DFT results

Within r2SCAN with spin–orbit coupling, CuGaSeS in I212121, no. 24 (remark: The undoped crystal's own electrons and holes change the coefficient by 10 μV/K or more up to 10¹⁸ per cm³ at 900 K, and the second set's often at heavier doping and lower temperature too. Those values hang on the gap, and on giving electrons and holes the same relaxation time. r2SCAN usually makes a gap too narrow. HSE06 gives these bands a gap of 1.72 eV) is found to have an intrinsic carrier concentration n_i at T = 600 K of 3.2e+15 per cm³ and an intrinsic carrier concentration n_i at T = 900 K of 1.4e+17 per cm³.
Ho2Mo2C3 in C2/m was studied in r2SCAN with spin–orbit coupling (remark: The undoped crystal's own electrons and holes change the coefficient by 10 μV/K or more up to 10²¹ per cm³ at 300 K, up to 10²¹ at 600 K and up to 10²¹ at 900 K, and the second set's often at heavier doping and lower temperature too. Those values, of which some even have their sign reversed, hang on the overlap, and on giving electrons and holes the same relaxation time. r2SCAN can close a real gap), where its intrinsic carrier concentration n_i at room temperature equals 1.7e+21 per cm³, its intrinsic carrier concentration n_i at T = 600 K equals 1.8e+21 per cm³ and its intrinsic carrier concentration n_i at T = 900 K equals 2e+21 per cm³.
Within r2SCAN with spin–orbit coupling, the lithium barium magnesium silicide Li2BaMg2Si2 in R-3m, no. 166 (remark: The undoped crystal's own electrons and holes change the coefficient by 10 μV/K or more up to 10²⁰ per cm³ at 300 K, up to 10²⁰ at 600 K and up to 10²⁰ at 900 K, and the second set's often at heavier doping and lower temperature too. Those values, of which some even have their sign reversed, hang on the overlap, and on giving electrons and holes the same relaxation time. r2SCAN can close a real gap. HSE06 gives these bands no gap) is found to have an intrinsic carrier concentration n_i at room temperature of 6.8e+19 per cm³, an intrinsic carrier concentration n_i at T = 600 K of 1.1e+20 per cm³ and an intrinsic carrier concentration n_i at T = 900 K of 1.7e+20 per cm³.
Within r2SCAN with spin–orbit coupling, Ca3As2P in P-62m, no. 189 (remark: The undoped crystal's own electrons and holes change the coefficient by 10 μV/K or more up to 10¹⁹ per cm³ at 300 K, up to 10²⁰ at 600 K and up to 10²⁰ at 900 K, and the second set's often at heavier doping and lower temperature too. Those values, of which some even have their sign reversed, hang on the gap, and on giving electrons and holes the same relaxation time. r2SCAN usually makes a gap too narrow. HSE06 gives these bands a gap of 0.37 eV) is found to have an intrinsic carrier concentration n_i at room temperature of 2.2e+18 per cm³, an intrinsic carrier concentration n_i at T = 600 K of 1.6e+19 per cm³ and an intrinsic carrier concentration n_i at T = 900 K of 4.3e+19 per cm³.
the silver mercury aluminum sulfide AgHg2AlS4 in I-42m, no. 121 was studied in r2SCAN with spin–orbit coupling (remark: The undoped crystal's own electrons and holes change the coefficient by 10 μV/K or more up to 10¹⁹ per cm³ at 900 K, and the second set's often at heavier doping and lower temperature too. Those values, of which some even have their sign reversed, hang on the gap, and on giving electrons and holes the same relaxation time. r2SCAN usually makes a gap too narrow. HSE06 gives these bands a gap of 1.55 eV), where its intrinsic carrier concentration n_i at T = 600 K equals 1.7e+16 per cm³ and its intrinsic carrier concentration n_i at T = 900 K equals 5e+17 per cm³.
the thulium nickel antimonide TmNiSb in F-43m, no. 216 was studied in HSE06, where its intrinsic carrier concentration n_i at room temperature equals 1.3e+16 per cm³, its intrinsic carrier concentration n_i at T = 600 K equals 1.8e+18 per cm³ and its intrinsic carrier concentration n_i at T = 900 K equals 1.2e+19 per cm³.
3R-molybdenum sulfide selenide was studied in HSE06 with spin–orbit coupling, where its intrinsic carrier concentration n_i at T = 900 K equals 4.3e+16 per cm³.
the strontium phosphide Sr3P4 in Fdd2, no. 43 was studied in HSE06 with spin–orbit coupling, where its intrinsic carrier concentration n_i at T = 900 K equals 3.2e+16 per cm³.